At the LAK on r²SCAN geometries level, MgZnO2 (Pmc21) with Mo on 6.25% of the Zn sites (1.3×10²¹ cm⁻³) (ordered alloy, periodic array of neutral dopants, at the undoped r2SCAN lattice, site symmetry 1, no spin-orbit coupling) (remark: not checked against measurements; another form is close in energy, and other methods may prefer it; its carriers are neither clearly free nor bound) shows a calculated mean energy of the second-lowest majority-spin Mo d level in the gap (above the valence band edge) of 2.80 eV, a calculated bottom of the second-lowest majority-spin Mo d level in the gap (above the valence band edge) of 2.43 eV, a calculated top of the second-lowest majority-spin Mo d level in the gap (above the valence band edge) of 2.92 eV, a filling of the second-lowest majority-spin Mo d level in the gap of 98 % and a share on Mo of the second-lowest majority-spin Mo d level in the gap of 65 %.